DFT (PBEsol) predicts that Al-site W (W_{Al}) in scandium trialuminide (Pm3̄m) (remark: not checked against measurements) has an E_f − E_f,min for W sites, Al-rich limit bounded by zero native defect formation energy of 1.57 eV, an E_f − E_f,min for W sites, Sc-rich limit bounded by zero native defect formation energy of 0.00 eV and a defect formation energy relative to the lowest-energy W site, with chemical potentials halfway between their extremes of 0.00 eV.
DFT (PBEsol) predicts that W on Ru's site in Ru2Al3 (I4/mmm) (remark: not checked against measurements) has an E_f − E_f,min for W sites, Ru-rich limit bounded by zero native defect formation energy of 3.77 eV, an E_f − E_f,min for W sites, Al-rich limit bounded by zero native defect formation energy of 0.13 eV and a defect formation energy relative to the lowest-energy W site, with chemical potentials halfway between their extremes of 1.95 eV.